Calculated properties

[r2SCAN+rVV10] rutile TiO2 with 2 Sc for Ti and 1 O vacancy in 8 formula units, lowest arrangement found, (101) film clamped to the lattice of SnO2, space group P1 (remark: not checked against measurements): ⟨Ti–X⟩ bond length = 1.923 angstrom, length of the shortest bond to any titanium atom = 1.749 angstrom, Ti effective coordination number = 5.1, max. Ti displacement from ideal site = 0.43 angstrom, ⟨Sc–X⟩ bond length = 2.120 angstrom, length of the shortest bond to any scandium atom = 2.063 angstrom
[r2SCAN+rVV10] anatase-phase TiO2 with 2 Ti replaced by Ta and 2 O replaced by N in a cell of 8 formula units, most stable of the configurations tested, unstressed, P2221 space group (remark: not checked against measurements): ⟨Ti–X⟩ bond length = 1.956 angstrom, length of the shortest bond to any titanium atom = 1.912 angstrom, Ti effective coordination number = 5.9, max. Ti displacement from ideal site = 0.12 angstrom, ⟨Ta–X⟩ bond length = 1.996 angstrom, length of the shortest bond to any tantalum atom = 1.943 angstrom
[r2SCAN+rVV10] (Al, Ta) co-doped rutile TiO2 with 1 Al and 1 Ta on Ti sites in 8 formula units, lowest-energy config. found, (110) film strained to match SnO2, s.g. Cm (remark: not checked against measurements; functionals give different space groups; for one orientation of the dopants): ⟨Ti–X⟩ bond length = 1.934 angstrom, length of the shortest bond to any titanium atom = 1.770 angstrom, Ti effective coordination number = 4.7, max. Ti displacement from ideal site = 0.41 angstrom, ⟨Al–X⟩ bond length = 1.971 angstrom, length of the shortest bond to any aluminum atom = 1.900 angstrom
[r2SCAN+rVV10] anatase TiO2 with 1 Zr for Ti in 8 formula units, (101) film at 0% biaxial strain, space group P-42m (remark: not checked against measurements): ⟨Ti–X⟩ bond length = 1.949 angstrom, length of the shortest bond to any titanium atom = 1.898 angstrom, Ti effective coordination number = 5.9, max. Ti displacement from ideal site = 0.08 angstrom, ⟨Zr–X⟩ bond length = 2.060 angstrom, length of the shortest bond to any zirconium atom = 2.036 angstrom